r2SCAN meta-GGA run on AlO₄V₂ in Pmma finished: shear modulus = 90 GPa, Young's modulus = 232 GPa
HSE06 hybrid DFT run on IrLiSbSc in F-43m finished: calculated band gap = 1.51 eV
r2SCAN meta-GGA run on Al₂Pa in P6/mmm finished: calculated band gap = 0.00 eV
r2SCAN meta-GGA run on C₃NTi₄ in Pm-3m finished: surface energy of the lowest termination of the easiest face = 1.61 J/m², work function of the lowest termination of the easiest face = 3.62 eV
r2SCAN meta-GGA run on Al₃₆B₁₁IrN₄₈ in P1 finished: net magnetic moment = 0.00 μB per atom
r2SCAN+rVV10 run on Bi₂CrO₁₄V₂W in P-1 finished: volume = 12.6 Å³ per atom
r2SCAN meta-GGA run on Hf₅N₁₀Ti₄ in P2/m, Heᵢ center finished: binding energy of one added He atom = -0.77 eV, volume that one added He atom takes up = 1.5 Å³, change of the cell's net moment with one He atom added = 0.00 μB
HSE06 hybrid DFT run on As₇Be₈EuNa₇O₃₂Si in C2 finished: calculated band gap = 2.21 eV
r2SCAN+rVV10 run on Zn(NH2)F in I212121 finished: volume = 9.9 Å³ per atom
r2SCAN meta-GGA run on B₃Ni₇ in P6₃mc finished: bulk modulus = 244 GPa
r2SCAN meta-GGA run on CuO₅V₂ in P1 finished: density = 4.54 g/cm³, energy above competing phases = -2 meV/atom, cohesive energy = 5.62 eV/atom
r2SCAN meta-GGA run on Cu₂InLa₂ in P4/mbm, (201) face finished: adsorption energy of H2O by r2SCAN = -0.81 eV, adsorption energy of NH3 by r2SCAN = -0.82 eV, adsorption energy of H2O less that of NH3 by r2SCAN = 0.010 eV
HSE06 hybrid DFT run on CaSn₃Te₄ in I4₁32 finished: calculated least direct gap = 1.01 eV, calculated band gap with spin-orbit coupling = 0.90 eV
r2SCAN+rVV10 run on C₅F₂Y₂Zr₄ in R-3m finished: shear modulus = 106 GPa, Young's modulus = 255 GPa
r2SCAN+rVV10 run on KLaS₂ (potassium lanthanum sulfide) in R-3m, (10-17) face finished: surface energy = 0.56 J/m²
r2SCAN meta-GGA run on MnNi2CdSb2 in I-42d, (102) surface finished: surface energy = 1.02 J/m²
r2SCAN meta-GGA run on CoGaLa in Pnma, (101) face finished: adsorption energy of whole N2 in r2SCAN = -1.37 eV
r2SCAN meta-GGA run on ordered W₀.₅Mo₀.₅Se₂ in Cmc2₁ finished: net magnetic moment = 0.00 μB per atom
r2SCAN meta-GGA run on BaSc8As5Se5 in P2/m finished: net magnetic moment = 0.00 μB per atom
RPBE run on CsCo8Ni12N4 in P4/mmm, (001) surface finished: adsorption energy of H by RPBE = 0.01 eV
r2SCAN meta-GGA run on T2-Al₂C₂Mg finished: binding energy of a hydrogen-like donor = 16.2 meV, orbital radius of a hydrogen-like donor = 23.3 Å, static permittivity that screens a point charge = 19.0
r2SCAN meta-GGA run on YNb2Al4 in I4/mmm finished: formation energy = -0.48 eV per atom
r2SCAN meta-GGA run on C₅Mo₄W₃ in P-6m2, dilute solid solution of copper finished: heat of solution of Cu = 1.66 eV, heat of solution of Cu at saturation = 1.66 eV, change of volume by one atom of Cu = -2.8 Å³, excess of the heat at saturation over that from the element = 0.00 eV
HSE06 hybrid DFT run on Cu3Mg2SbO6 in C2/m, elements: metals finished: energy of the cheapest swap of two unlike atoms = 2.89 eV